DFT results

Calculations on TlZr4Te5 (P-6m2) with r2SCAN+rVV10 yield an E_form of -1.0 eV per atom.

Calculations on Na3LiMo6Se8 (R-3) with DFT-r2SCAN yield an E_form of -0.8 eV per atom.

Calculations on Zr5N6 (P-3m1) with DFT-r2SCAN yield an E_form of -1.8 eV per atom.

With DFT-r2SCAN, we obtain for Ti3Co4Cu (R-3m) an E_form of -0.3 eV per atom.

Calculations on InAl2P3 (Cc) with DFT-r2SCAN yield an E_form of -0.6 eV per atom.

Calculations on Zn2Ge3O8 (Cmc21) with DFT-r2SCAN yield an E_form of -1.7 eV per atom.

Calculations on NaGdRu3Si3 (P4/nmm) with DFT-r2SCAN yield an E_form of -0.7 eV per atom.

Calculations on AgRhO3 (P-1) with r2SCANh yield an E_form of -0.5 eV per atom.

Calculations on cubic Co2NbSn with DFT-r2SCAN yield an E_form of -0.1 eV per atom.

With DFT-r2SCAN, we obtain for RuZn3 (P63/mmc) an E_form of -0.1 eV per atom.

With r2SCAN+rVV10, we obtain for Nb2Mo3O14 (Cm) an E_form of -2.4 eV per atom.

With r2SCAN+rVV10, we obtain for Cs3Ti12Al2Sb6 (C2/m) an E_form of -0.4 eV per atom.

With PBE0, we obtain for Tl11AuPa4F32 (P1) an E_form of -2.9 eV per atom.

With r2SCAN+rVV10, we obtain for Na2Pd5AlI2Cl2 (I4/mmm) an E_form of -1.0 eV per atom.

Calculations on PtTlPb (F-43m) with r2SCAN+rVV10 yield an E_form of -0.2 eV per atom.

With DFT-r2SCAN, we obtain for ordered ZnTe0.5S0.5 (I-42d) an E_form of -0.7 eV per atom.